r²SCAN+U run on GdLi4O6U (C2) finished: energy above the convex hull = 87 meV/atom, crystal density = 6.16 g cm⁻³
r2SCAN run on AuGa3Ge2In3 (P-62m) finished: Ge 4p PDOS at EF (states/eV/Ge atom) = 0.35
r2SCAN run on NdP2Ru2 (I4/mmm) finished: average Bader charge of Nd = 1.63 e, average Bader charge of Ru = -0.24 e, average Bader charge of P = -0.57 e
r2SCAN run on Hf3ZrAs4 (P3m1) finished: ε″ (interband, 0.5 eV) = 49, ε″ (interband, 0.75 eV) = 40, ε″ (interband, 1 eV) = 34, ε″ (interband, 1.25 eV) = 32, ε″ (interband, 1.5 eV) = 29, ε″ (interband, 2 eV) = 17